Within r2SCAN with spin–orbit coupling + Boltzmann transport with a constant relaxation time, hexagonal Zr5Sb3P in P63/mcm (r2SCAN structure) (remark: the same calculation in r2SCAN missed its lab check on Hall coefficients for a constant mean free path) is found to have an ordinary low-field Hall coefficient RH for B ∥ a at 295 K (negative for electrons) of -6.16 ×10⁻¹⁰ m³/C, a 295 K low-field ordinary Hall coefficient (B along c, electrons negative, holes positive) of -16.2 ×10⁻¹⁰ m³/C and a directionally averaged low-field Hall coefficient R0 at T = 295 K of -9.50 ×10⁻¹⁰ m³/C.

CH3NH2* → CH2NH2* + H* on Ru(0001) was studied in harmonic transition-state theory on rev-vdW-DF2 (remark: this method missed its lab check on barriers), where its log10(k1/s⁻¹), forward step, T = 200 °C equals 6.4, its log10(k1/s⁻¹), forward step, T = 300 °C equals 7.4, its log10(k1/s⁻¹), forward step, T = 400 °C equals 8.1, its log10 of the reverse rate constant in s⁻¹ at 300 °C, per site at unit coverages equals 5.2 and its log10 of the reactive sticking coefficient at 300 °C equals 0.0.

Within HSE06 on r2SCAN+rVV10 geometries, polar orthorhombic (Pca21) Hf0.5Zr0.5O2 with Ce on 6.25% of the cation sites ((001) film at -3% biaxial strain, one quasi-random Hf15Zr15Ce2O64 cell, uniform polarization reversal with oxygen crossing the cation planes, through Pbcm) (remark: not checked against measurements) is found to have a ΔEsw (switching barrier) of 127.0 meV per formula unit.

Within ωB97X-D3(BJ), gaseous HiPr-amd (HiPr-amd: N,N'-diisopropylacetamidine, iPr-amd: N,N'-diisopropylacetamidinate) is found to have a magnitude of the dipole moment of 2.27 D.